Computed values

Formula  System  Functional  Remark  log10 uptake rate on W(110) minus log10 uptake rate on Si₃N₄ at 250 °C  log10 uptake rate on W(110) minus log10 uptake rate on Si₃N₄ at 400 °C  log10 uptake rate on W(110) minus log10 uptake rate on Si₃N₄ at 550 °C
pristine W(110) compared with an amorphous Si₃N₄ surface carrying 4.3 NH₂ and 4.3 NH groups per nm²  initial uptake of MoCl5 after the inhibitor trimethoxy(phenyl)silane (100 Pa; a full layer wherever it stays), partial pressure of the precursor: 10 Pa  transition-state theory on optB88-vdW//r2SCAN+rVV10 (no better than guessing on published processes)  r2SCAN+rVV10 missed its lab check on sticking probabilities; first steps on ideal surfaces, not a film's selectivity; one patch of a glass that a learned potential made; the slab has a lower form; this approach missed its lab check on selectivity; uptake on Si3N4 may be too high; uptake on W(110) may be too high  0.0  0.0  0.4